Simulation summary

Within HISS, a near-interface H-decorated B_C defect in the polar-face SiO<sub>2</sub>/4H-SiC stack (at a depth of 6.4 Å in 4H-SiC, measured from interface 1 between its Si face (0001) and SiO<sub>2</sub>) (remark: one site in one model; one charge is only metastable; the same calculation in HSE06 missed its lab check) is found to have a trap energy E<sub>T</sub> − E<sub>V</sub> for the 0/-1 transition, with E<sub>V</sub> of 4H-SiC of 3.98 eV.